Simulation summary

CaGa4O7 [C2/c], +2.4% uniaxial strain along [100] | GFN1-xTB (tight binding) | total energy per atom referenced to zero strain 2.653 meV per atom | applied uniaxial stress (σ > 0 for tension) 2.668 GPa
PtCo<sub>4</sub>Ti [#216], ε<sub>biax</sub> = -0.5% in the (111) plane | LDA | total energy per atom referenced to zero strain 0.641 meV per atom | half-trace of the in-plane stress tensor (compression negative) -2.022 GPa
Al<sub>4</sub>Hf<sub>2</sub>Y [#139], ε<sub>biax</sub> = -0.8% in the (001) plane | MACE-MPA-0 (machine-learned potential) | total energy per atom referenced to zero strain 1.600 meV per atom | half-trace of the in-plane stress tensor (compression negative) -1.647 GPa
Mn3Ge [Pm-3m], +4.5% shear strain between [001] and [110] | SevenNet-l3i5 (machine-learned potential) | total energy per atom referenced to zero strain 7.471 meV per atom | shearing stress (τ) 4.321 GPa
Co<sub>4</sub>FeZr [#216], ε<sub>biax</sub> = -2.4% in the (001) plane | PBEsol | total energy per atom referenced to zero strain 14.22 meV per atom | half-trace of the in-plane stress tensor (compression negative) -7.718 GPa
X2-Sc<sub>2</sub>SiO<sub>5</sub> [#15], (001) biaxial strain, ε<sub>∥</sub> = +1.5%, ε<sub>⊥</sub> = 0 | rigid-ion Morse (force field) | total energy per atom referenced to zero strain 5.849 meV per atom | half-trace of the in-plane stress tensor (compression negative) 4.935 GPa
Mn<sub>5</sub>Si<sub>3</sub> [#193], ε<sub>biax</sub> = +1% in the (0001) plane | PBEsol | total energy per atom referenced to zero strain 3.211 meV per atom | half-trace of the in-plane stress tensor (compression negative) 5.201 GPa
WMo11 [Immm], +5.4% shear strain between [001] and [010] | PET-MAD-S 1.6 (machine-learned potential) | total energy per atom referenced to zero strain 14.26 meV per atom | shearing stress (τ) 5.237 GPa
Ge<sub>3</sub>SeTe<sub>2</sub> [#59], -2.4% strain applied along the [100] axis | PET-OMat-S (machine-learned potential) | total energy per atom referenced to zero strain 2.484 meV per atom | applied uniaxial stress (σ > 0 for tension) -1.286 GPa
BiGaS [#12], ε<sub>biax</sub> = +1% in the (100) plane | rev-vdW-DF2 | total energy per atom referenced to zero strain 0.662 meV per atom | half-trace of the in-plane stress tensor (compression negative) 0.464 GPa
Al<sub>4</sub>Cu<sub>5</sub>Pt [#156], ε<sub>biax</sub> = -2.4% in the (0001) plane | EAM (force field) | total energy per atom referenced to zero strain 8.881 meV per atom | half-trace of the in-plane stress tensor (compression negative) -4.329 GPa
GdTe<sub>2</sub> [#129], +2% [001] uniaxial strain, lateral dimensions fixed | PET-OMat-S (machine-learned potential) | total energy per atom referenced to zero strain 3.318 meV per atom | applied uniaxial stress (σ > 0 for tension) 1.706 GPa
L12 Pt<sub>3</sub>Fe, +0.8% strain applied along the [111] axis | MACE-MPA-0 (machine-learned potential) (remark: not the ground state) | total energy per atom referenced to zero strain 0.914 meV per atom | applied uniaxial stress (σ > 0 for tension) 2.438 GPa
CaOF [#12], ε<sub>biax</sub> = +2.4% in the (001) plane | PBEsol+D3(BJ)-ATM | total energy per atom referenced to zero strain 6.375 meV per atom | half-trace of the in-plane stress tensor (compression negative) 3.272 GPa
Al<sub>5</sub>Ni<sub>3</sub> [#12], (001) biaxial strain, ε<sub>∥</sub> = +3%, ε<sub>⊥</sub> = 0 | EAM (force field) | total energy per atom referenced to zero strain 18.70 meV per atom | half-trace of the in-plane stress tensor (compression negative) 6.679 GPa
Al<sub>2</sub>NiCo<sub>3</sub> [#8], (100) biaxial strain, ε<sub>∥</sub> = +1.6%, ε<sub>⊥</sub> = 0 | MACE-MPA-0 (machine-learned potential) | total energy per atom referenced to zero strain 5.805 meV per atom | half-trace of the in-plane stress tensor (compression negative) 4.779 GPa